Simulation summary

Q: What does vdW-DF-C09 give for In2Au3Pd2(001) (C2/m, monoclinic) (slab thickness = 13.2 Å) (remark: doubtful)?
A: The electronic DOS in a window of about ±0.2 eV centered on the Fermi energy is 0.323 states/eV per atom.

Task: estimate the DFT (r2SCAN) result for Co substituting for Ni (next to 8 Ni and 4 Pt) in FePt3Ni12 (Fmmm) (1 in 24).
Answer: electronic DOS in a window of about ±0.4 eV centered on the Fermi energy 0.935 states/eV per atom, spin polarization P close to the Fermi level -67.64 %, M_tot per cell 28.5 μB and largest on-site spin moment 3.260 μB

Task: estimate the MS-PBEl result for a Br atom occupying a Te lattice site (3-fold site) in Chevrel-phase Mo3Te4 (1 out of 16) (remark: doubtful: it includes the strain energy of another functional's geometry).
Answer: ΔE_sub -0.39 eV

Q: What does hybrid DFT (HSE06) give for HgNa2F4(010) (C2/m, monoclinic) (slab thickness = 8.5 Å)?
A: The electron affinity (EA) is 3.47 eV.

Task: estimate the HISS result for a neutral Zr vacancy (site 3 of 3) in Zr3Ta3Al2C4 (P3m1) (36-atom cell).
Answer: electronic DOS in a window of about ±0.4 eV centered on the Fermi energy 0.258 states/eV per atom

Task: estimate the DFT (LDA) result for a 2D sheet of CrSCl (P3m1, trigonal) (2L).
Answer: cleavage energy 0.16 J/m²

Task: estimate the PET-OMAD-S (machine-learned potential) result for BiNaK2 (P6_3/mmc, hexagonal).
Answer: bulk modulus 13 GPa

Task: estimate the vdW-DF2 result for AgLaOSe(100) (P4/nmm, tetragonal) (slab thickness = 10.2 Å).
Answer: E_surf 0.82 J/m²

Task: estimate the DFT (PBEsol) result for AgCs3O (P6_3/mmc, hexagonal) (remark: doubtful).
Answer: harmonic mean of the directional hole effective masses 1.108 m0

Task: estimate the DFT (r2SCAN) result for FeKF3 (Pm-3m, cubic).
Answer: electronic DOS in a window of about ±0.4 eV centered on the Fermi energy 0.651 states/eV per atom, spin polarization P close to the Fermi level -100 % and largest on-site spin moment 3.598 μB
Experimentally, it has an ordered moment of 4.4 μB (perovskite, for Fe, neutron diffraction).

Task: estimate the DFT (r2SCAN) result for a neutral Pd vacancy in BaPd2Ag4 (I4/mmm) (28-atom cell).
Answer: mean outward relaxation of the nearest neighbours around the defect 0.053 Å and displacement d_max of the most displaced host atom 0.098 Å

Q: What does DFT (PBEsol) give for a (10-10) film of ScCoGe (about 11 Å thick (on the ordered crystal's own axes), with Ti for the outermost Sc)?
A: The mean NN distance is 2.495 Å, the separation of the outermost nuclei along the surface normal is 9.636 Å and the first-neighbor distance from a substitutional site to the film's host atoms is 2.496 Å.

Task: estimate the hybrid DFT (HSE06) result for Ag substituting for In in SrMg2PtIn (I4mm) (1 in 5).
Answer: ΔE_sub 0.21 eV

Q: What does PET-OMat-S (machine-learned potential) give for MgZn2-type Os2Sm(10-10) (slab thickness = 4.6 Å)?
A: The E_surf is 1.67 J/m².

Q: What does SevenNet-0 (machine-learned potential) give for the neutral N self-interstitial in AlIn4N2As3 (P1, triclinic) (30-atom supercell, referenced to the pure elements)?
A: The formation energy E_f is 0.54 eV.

Q: What does hybrid DFT (HSE06) give for Pt2Te(0001) (P6_3/mmc, hexagonal) (slab thickness = 13.0 Å)?
A: The calculated VBM–CBM gap is 0.00 eV.